Computed values

Task: estimate the r2SCAN+rVV10 result for Co adatom on free-standing DV-graphene (in the ground-state configuration) (remark: the spin state depends on the k-mesh).
Answer: m_Hirshfeld(Co) 1.73 μB and M_tot 1 μB